Within r2SCAN meta-GGA, Eu2SiS4 (space group P21/m) is found to have an energy separation to the next valence band of the same spin of 0.00 eV and an absolute energy difference between the majority- and minority-spin VBMs of 2.49 eV.
Ba₆Ca₂Ru₃TaO₁₈ (space group Cm) was studied in r2SCAN meta-GGA, where its energy separation to the next valence band of the same spin equals 0.06 eV.
C₁₆H₁₆Au₂Cl₄CuN₁₀ (space group C2/m) was studied in r2SCAN+rVV10, where its energy separation to the next valence band of the same spin equals 0.02 eV.
Tl₂ZnMnBr₆ (space group I4) was studied in r2SCAN+U+rVV10, where its energy separation to the next valence band of the same spin equals 0.12 eV.
Within r2SCAN meta-GGA, KCrHfS₄ (space group Pm) is found to have an energy separation to the next valence band of the same spin of 0.12 eV.
Within r2SCAN+U, Sr2FeO4 (space group P21/c) is found to have an energy separation to the next valence band of the same spin of 0.00 eV.
Within r2SCAN+U+rVV10, Fr3MnO4 (space group Imm2) is found to have an energy separation to the next valence band of the same spin of 0.01 eV.
CuZrTiO₅ (space group P2₁2₁2₁) was studied in r2SCAN meta-GGA, where its energy separation to the next valence band of the same spin equals 0.00 eV.
Within r2SCAN+U, Ca₂MnO₃ (space group I4/mmm) is found to have an energy separation to the next valence band of the same spin of 0.27 eV.
Within r2SCAN meta-GGA, Ag₂NbV₂S₆ (space group P1̄) is found to have an energy separation to the next valence band of the same spin of 0.21 eV.
Zn3MnFe8O16 (space group P-4m2) was studied in r2SCAN+U, where its energy separation to the next valence band of the same spin equals 0.00 eV.
Within r2SCAN meta-GGA, La4CuO7 (space group C2/m) is found to have an energy separation to the next valence band of the same spin of 0.83 eV.